First-principles data

Σ43 (335)[1-10] symmetric tilt grain boundary in fcc Ir by PBEsol + Landauer transport (remark: the same calculation in r2SCAN missed its lab check) -> area-specific resistance 0.591 fΩ m², average probability of electron reflection 53.9 %, Landauer conductance per unit area 0.9124 ×10¹⁵ S/m²
Σ13 (31-40)[0001] symmetric tilt grain boundary in hcp Ti by LDA + Landauer transport (remark: the same calculation in r2SCAN missed its lab check; a lower structure may exist; its magnetic state is unsure) -> area-specific resistance 2.13 fΩ m², average probability of electron reflection 57.4 %, Landauer conductance per unit area 0.2701 ×10¹⁵ S/m²
metal-to-metal interface of bcc W(110) with an interfacial Cl dose of 12.3 × 10¹⁴ at/cm², lower layer first, close-packed rows parallel by PBEsol + SOC + Landauer transport (remark: the same calculation in r2SCAN missed its lab check on sharp joins of pure metals; an idealized interface; a lower structure may exist) -> area-specific resistance 90.2 fΩ m², average probability of electron reflection 98.5 %, Landauer conductance per unit area 0.01093 ×10¹⁵ S/m²
Σ = 3 (55-4)_1/(-1-18)_2 asymmetrical [1-10] tilt boundary in b.c.c. molybdenum by PBEsol + Landauer transport (remark: the same calculation in r2SCAN missed its lab check) -> area-specific resistance 0.772 fΩ m², R̄ (incident from (55-4) grain) 48.9 %, R̄ (incident from (-1-18) grain) 49.9 %, Landauer conductance per unit area 0.6399 ×10¹⁵ S/m²